{"formula": "Cd2InSbO6", "sg": "R3", "case": "+2.25% uniaxial strain along [0001]", "xc": "r2SCAN", "volume per atom [Å^3/atom]": 12.7}
{"formula": "LuZnSn2", "sg": "P4/nmm", "xc": "WC", "electronic density of states near the Fermi level (within about 0.2 eV) [states/eV per atom]": 0.411}
{"formula": "Sc6IrCo5", "sg": "Cmmm", "case": "+3% uniaxial strain along [001]", "xc": "r2SCAN", "remark": "doubtful", "strain energy [meV per atom]": 7.436, "σ (uniaxial, tension positive) [GPa]": 4.917}
{"formula": "ramsdellite TiO2", "sg": "Pnma", "case": "-2.4% uniaxial strain along [001]", "xc": "SCAN0", "theoretical smallest valence-to-conduction band gap at the same k-point [eV]": 5.337, "experimental value": "unstrained TiO2 (anatase, I41/amd): smallest direct gap 3.5 eV"}
{"formula": "ZnSiSb2", "sg": "Pna21", "xc": "LDA", "theoretical smallest valence-to-conduction band gap at the same k-point [eV]": 0.316}
{"formula": "SnPbSSe", "sg": "P2/m", "xc": "AM05", "theoretical band gap [eV]": 0.00}
{"formula": "Y2Sc2InN5", "sg": "Immm", "xc": "PBEsol", "volume per atom [Å^3/atom]": 12.8}
{"formula": "Ge6S5", "sg": "C2/m", "xc": "PET-OMat-S (machine-learned potential)", "remark": "without LO-TO splitting", "highest optical phonon frequency at Γ [1/cm]": 247}
{"formula": "C11H8BrN3O", "sg": "P-1", "case": "at 3 GPa", "xc": "r²SCAN+D3(BJ)", "remark": "doubtful", "effective mass of electrons [m₀]": 2.36}
{"formula": "Sr2TiIrO6", "sg": "C2/m", "case": "on the lattice of Sr2HfIrO6", "xc": "MACE-MPA-0 (machine-learned potential)", "Voigt–Reuss–Hill shear modulus [GPa]": 49.64, "modulus of elasticity (Hill average) [GPa]": 132.3, "ν_VRH": 0.332, "longitudinal wave velocity of the polycrystalline aggregate [km/s]": 5.559, "transverse elastic wave velocity in the polycrystal [km/s]": 2.787, "Debye temperature from elastic constants [K]": 393.0}
{"formula": "C12H11Cl3CoN6", "sg": "P-1", "case": "at 1 GPa", "xc": "HSE06+D3(BJ)", "theoretical band gap [eV]": 3.72}
{"formula": "Ga2Al2BP5", "sg": "R3m", "xc": "PET-OMAD-S (machine-learned potential)", "bulk modulus K [GPa]": 89}
{"formula": "KReBr6", "sg": "R-3", "xc": "OFR2", "electronic density of states near the Fermi level (within about 0.2 eV) [states/eV per atom]": 0.598, "spin polarization near the Fermi level [%]": 100, "maximum local spin moment [Bohr magnetons]": 1.652}
{"formula": "Cd2WVN4", "sg": "P-6m2", "xc": "r2SCAN", "volume per atom [Å^3/atom]": 11.1}
{"formula": "Tl2SnF2Cl4", "sg": "C2/m", "xc": "r²SCAN+rVV10", "volume per atom [Å^3/atom]": 24.2}
{"formula": "Y2V2O7", "sg": "Fd-3m", "case": "+1.5% biaxial strain in the (111) plane", "xc": "r2SCAN", "magnetization M [μB per atom]": 0.18}
{"formula": "WNbTe4", "sg": "Cmm2", "xc": "r²SCAN+rVV10", "theoretical density [g cm⁻³]": 8.127, "avg. NN distance r_NN [Å]": 2.738, "lattice parameter along the a axis [Å]": 3.642, "unit-cell edge length b [Å]": 14.15, "c-axis lattice parameter [Å]": 6.241, "mean distance between the niobium site and the 6 closest atoms [Å]": 2.789}
{"formula": "SrTiO3", "sg": "I4/m", "xc": "LAK", "hole conductivity effective mass (directional harmonic mean) [m₀]": 2.219}
{"formula": "Ti3Ru4Ni2Al3", "sg": "P3m1", "xc": "PBEsol+SOC", "electronic density of states near the Fermi level (within about 0.4 eV) [states/eV per atom]": 0.527}
{"formula": "CsMnC3N3", "sg": "Fm-3m", "xc": "WC", "magnetization M [μB per atom]": 0.12}
{"formula": "Rb2Zn2PAs", "sg": "P3m1", "xc": "HSE12s", "theoretical band gap [eV]": 0.60}
{"formula": "BeCdO2", "sg": "I-42d", "xc": "r2SCAN", "theoretical band gap [eV]": 1.91}
{"formula": "C4H12I4N2", "sg": "P-1", "case": "at 9 GPa", "xc": "HSE06+D3", "maximum distance from H to its first-shell neighbors [Å]": 1.089, "(V − V_0)/V_0 [%]": -28.53}
{"formula": "Ba2PtCu", "sg": "R3m", "xc": "r2SCAN", "volume per atom [Å^3/atom]": 37.0}
{"formula": "FeW3", "sg": "Fm-3m", "xc": "LDA", "lowest optical phonon frequency at Γ (imaginary shown as negative) [1/cm]": 157.5}
{"formula": "Li2GeF6", "sg": "R3", "xc": "PET-MAD-S 1.6 (machine-learned potential)", "Voigt–Reuss–Hill shear modulus [GPa]": 26.18, "modulus of elasticity (Hill average) [GPa]": 64.74, "c11 [GPa]": 92.70, "c12 [GPa]": 25.27, "c13 [GPa]": 18.79, "c33 [GPa]": 64.44}
{"formula": "TlAlPAs", "sg": "Pmm2", "xc": "rVV10", "theoretical band gap [eV]": 0.00}
{"formula": "HgSiSe", "sg": "P3m1", "case": "at 2 GPa", "xc": "PET-MAD-S 1.6 (machine-learned potential)", "remark": "doubtful: it relaxed to a cell whose proportions differ from the given one's by over 8%", "volume per atom [Å^3/atom]": 22.5}
{"formula": "CaGa4O7", "sg": "C2/c", "case": "+0.8% uniaxial strain along [100]", "xc": "r2SCAN", "strain energy [meV per atom]": 0.249, "σ (uniaxial, tension positive) [GPa]": 0.845}
{"formula": "CsK2Au3Sb2", "sg": "R-3m", "xc": "HSE06", "lowest photon energy hν with α ≥ 10 μm⁻¹ [eV]": 2.210, "reflectance at 589 nm [%]": 33.39, "589 nm refractive index": 3.719, "imaginary refractive index (589 nm)": 0.256, "193 nm refractive index": 1.214, "imaginary refractive index (193 nm)": 1.237}
{"formula": "Ag2B2SSe3", "sg": "P1", "case": "P1 order with 50% unlike pairs", "xc": "HSE06", "theoretical density [g cm⁻³]": 5.768, "avg. NN distance r_NN [Å]": 2.147, "lattice parameter along the a axis [Å]": 5.699, "unit-cell edge length b [Å]": 5.939, "c-axis lattice parameter [Å]": 10.13}
{"formula": "C4H9P7", "sg": "P21/m", "xc": "rVV10", "effective mass of electrons [m₀]": 1.11}